When the reaction Hf(NO3)4 → Hf(NO3)3* + NO3* at a full inhibitor layer of (dimethylamino)trimethylsilane (bound by SiMe3(NMe2) + H* → SiC3H9* + C2H7N; 2.5 per nm²) on amorphous HfO2 with 6.7 OH per 100 Å² of surface (supercell area of 1.19 nm²) is calculated with r²SCAN+rVV10 (remark: not checked against measurements; one patch of a glass that a learned potential made), the ΔE_rxn (separated reactants → adsorbed products) is -1.08 eV.